Simulation summary

We ran GGA-PBEsol on NiCo₂Ru₂Si₁₀ [No. 8] (under biaxial strain of +1% in the (001) plane) and found that its distance from Co to its farthest first-shell neighbor is 2.357 Å and its strain perpendicular to the (001) plane is -1.363 %.
When TaMoN2 [P4/mmm] is calculated with MACE-MPA-0 (machine-learned potential), the V/N is 11 Å³ per atom.
We ran GGA-PBEsol on GeSi₅N₈ [No. 6] (under biaxial strain of +1.5% in the (001) plane) and found that its V/N is 11 Å³ per atom.
We ran PW91 on KCsH₂F₄ [No. 97] and found that its calculated energy gap is 6.8 eV.
When ZrTi3Si4 [P21/m] is calculated with WC (remark: doubtful: the average over energy may be far from the value at the Fermi level itself, and can even change the other way), the DOS within ~0.4 eV of EF is 0.405 states/eV per atom.
When ZrHfO₄ [No. 115] (uniaxial strain ε = +1.6% along [110]) is calculated with GGA-PBE, the mean high-frequency relative permittivity is 5.268 and the n∞ (orientational average) is 2.295.
When a freestanding sheet of As₂Se₃ (keeping the As₂S₃ lattice) is calculated with HSE06@PBE, the valence band maximum below the vacuum level is 5.3 eV.
We ran rev-vdW-DF2 on PtSnSe₄ [No. 164] and found that its calculated energy gap is 0.0 eV.
We ran PET-OMAD-S (machine-learned potential) on δ-NbN (under an applied pressure of 12 GPa) (remark: without LO-TO splitting) and found that its highest optical phonon frequency at Γ is 463 cm^-1.
We ran PET-OMAD-S+D3(BJ) (machine-learned potential) on Al₃SbPAs [No. 156] and found that its bulk modulus K is 69 GPa.
We ran GGA-PBE on pyrite-type GeO₂ and found that its calculated energy gap is 0.8 eV. Experimentally, GeO2 (rutile, P42/mnm) has a band gap of 4.68 eV.
When AlScO₃ [No. 12] (under biaxial strain of +0.8% in the (001) plane) is calculated with GGA-PBE, the calculated minimum direct band gap is 4.422 eV.
When GeSiS2Se2 [C2] (+0.5% uniaxial strain along [001]) is calculated with DFT-LDA, the strain energy per atom is 0.025 meV atom⁻¹ and the longitudinal stress in uniaxial tension (+) or compression (−) is 0.127 GPa.
When GaInO₃ [No. 160] is calculated with vdW-DF-C09 (remark: doubtful), the DOS within ~0.2 eV of EF is 0.110 states/eV per atom.
When cubic perovskite KSnI3 [Pm-3m] is calculated with GGA-PBE, the V/N is 49 Å³ per atom.
When Ti₂PbBaO₆ [No. 38] (uniaxially strained by +1.6% along [001], zero transverse strain) is calculated with GGA-PBEsol, the avg. NN distance rNN is 2.024 Å, the shortest center-to-vertex distance in the Ba coordination polyhedron is 2.770 Å and the distance from Ba to its farthest first-shell neighbor is 2.986 Å.
When Hf2ZrTiSe8 [I-42m] is calculated with GGA-PBEsol, the V/N is 23 Å³ per atom.
We ran vdW-DF2 on SrBaSb₄O₁₂ [No. 10] (uniaxial strain ε = +1.5% along [100]) and found that its calculated minimum direct band gap is 2.845 eV.
We ran GGA-PBEsol on TiZrPb₂O₆ [No. 124] and found that its D_calc is 8.286 g/cm^3, its avg. NN distance rNN is 2.118 Å, its lattice constant a is 5.639 Å and its cell parameter along the c axis is 8.187 Å.
We ran r2SCAN+D3(BJ) on In₂TeSe [No. 160] and found that its E_form is -0.5 eV per atom.
We ran GGA-PBEsol on Li2MgI4 [P-42m] (remark: doubtful; without LO-TO splitting) and found that its highest optical phonon frequency at Γ is 451 cm^-1.
When LuSe [P63mc] is calculated with PET-OMAD-S (machine-learned potential), the energy relative to the rock-salt phase is 319.2 meV atom⁻¹.
We ran GGA-PBEsol on Au2PdIn [P4/mmm] (-2% biaxial strain in the (001) plane) and found that its strain perpendicular to the (001) plane is 3.631 %.
We ran GGA-PBE on AuLiTe [No. 70] and found that its directionally averaged hole effective mass (harmonic mean) is 0.584 mₑ.
When Nb4AsP3 [C2] is calculated with DFT-LDA, the V/N is 16 Å³ per atom.
When NbTeF₂ [No. 123] is calculated with DFT-LDA, the V/N is 21 Å³ per atom.
We ran PET-OMat-S (machine-learned potential) on Ge2ScSbTe5 [Cm] and found that its V/N is 31 Å³ per atom.
We ran GGA-PBE on Sn₈Cu₃Au₅ [No. 12] (+1.5% (001) biaxial strain, out-of-plane dimension fixed) and found that its DOS within ~0.4 eV of EF is 0.380 states/eV per atom, its strain energy per atom is 5.011 meV atom⁻¹ and its half-trace of the in-plane stress tensor (compression negative) is 2.271 GPa.
When Al₅Nb₃ [No. 47] is calculated with PET-OMat-S (machine-learned potential) (remark: without LO-TO splitting), the highest optical phonon frequency at Γ is 352 cm^-1.
When Ba₁₀N₅ClBr₄ [No. 166] (uniaxial strain ε = +0.75% along [112̄0]) is calculated with GGA-PBEsol, the cell parameter along the c axis is 116.8 Å, the D_calc is 5.234 g/cm^3, the avg. NN distance rNN is 2.932 Å, the shortest center-to-vertex distance in the N coordination polyhedron is 2.778 Å, the distance from N to its farthest first-shell neighbor is 2.800 Å and the mean ε_trans is -0.232 %.
We ran SevenNet-0 (machine-learned potential) on RuTiPb₂O₆ [No. 87] (uniaxial strain ε = +1.6% along [001]) and found that its strain energy per atom is 1.476 meV atom⁻¹ and its longitudinal stress in uniaxial tension (+) or compression (−) is 2.326 GPa.
When Co2Ni3Si10 [Immm] (+2% biaxial strain in the (001) plane) is calculated with PET-OMat-S (machine-learned potential), the strain energy per atom is 6.887 meV atom⁻¹ and the half-trace of the in-plane stress tensor (compression negative) is 4.091 GPa.